an O vacancy with added NH near the interface of SiO2 on Si0.5Ge0.5(001) strained to Si, 0.3 Å into the Si0.5Ge0.5 from interface 1
functional: DFT (r2SCAN)
remark: one site in one model; shallow levels aren't counted
stable charge state across the Si0.5Ge0.5 band gap: 0.00 e